Calculated properties

hexagonal La2O3 (space group P-3m1), Sr on La's site next to Y on La's site, charge 0, spin 1/2, about C1 symmetry, nucleus: La with 7 O at 2.32 to 2.85 Å, 2.85 Å from the atom with the most spin / HSE06 (remark: a lower, rearranged state exists; the isotropic part lacks core polarization) / ¹³⁹La isotropic hyperfine coupling constant -1.48 MHz / anisotropic ¹³⁹La hyperfine coupling constant b (A∥ = a + 2b) 10.7 MHz